First-principles data

MgO (Fm-3m), Nb on Mg's site, charge 0, spin 3/2, about Oh symmetry, nucleus: Nb with 6 O at 2.21 Å, part of the defect and with the most spin by hybrid DFT (HSE06) (remark: transition-metal guests' couplings missed their lab check; the orbital term is left out, and may be large) => anisotropic hyperfine constant b of ⁹³Nb (A∥ = a + 2b) 0.00 MHz